First-principles data

S2Zr, (001) surface slab, approximately 13 Å thick, with Te on the outermost S sites
functional: HISS+SOC
remark: doubtful: the k-points may have missed a band edge, or a crossing of bands
conduction band minimum below the vacuum level: 4.98 eV

BaCdO2 (001) surface (Pnma), slab thickness = 17.9 Å
functional: DFT-HSE06
conduction band minimum below the vacuum level: 3.50 eV

Fr2Se, (110) surface slab, approximately 15 Å thick, with K on the outermost Fr sites
functional: DFT-HSE06
conduction band minimum below the vacuum level: 2.11 eV

ordered Cd0.25Zn0.75Te (010) surface (Cm), slab thickness = 10.9 Å
functional: r2SCAN+D4
conduction band minimum below the vacuum level: 3.44 eV

F8Zn2Zr (110) surface (C2/m), slab thickness = 11.2 Å
functional: DFT-PBEsol
conduction band minimum below the vacuum level: 4.19 eV

Mg2Cd2HgS5 (Cm), (010) surface, 4.1 Å film
functional: DFT-HSE06
conduction band minimum below the vacuum level: 3.42 eV

ordered PbS0.5Te0.125Se0.375, 2D sheet
functional: HSE06@PBE
remark: doubtful
conduction band minimum below the vacuum level: 2.78 eV

ordered GaSe0.75S0.25 (Pmc2_1), 2D sheet, 1L
functional: HSE06+D3
remark: doubtful
conduction band minimum below the vacuum level: 3.51 eV

ordered CdS0.4Se0.6 (100) surface (I-4m2), slab thickness = 4.2 Å
functional: DFT-PBEsol
conduction band minimum below the vacuum level: 3.85 eV

Se2Ti (001) surface (Fd-3m), slab thickness = 5.0 Å
functional: optB88-vdW
conduction band minimum below the vacuum level: 5.27 eV

Br4Cl2HfIn2 (001) surface (C2/m), slab thickness = 11.9 Å
functional: HISS
conduction band minimum below the vacuum level: 3.19 eV

Hf3PtS8, 2D sheet
functional: DFT (LDA)
conduction band minimum below the vacuum level: 5.23 eV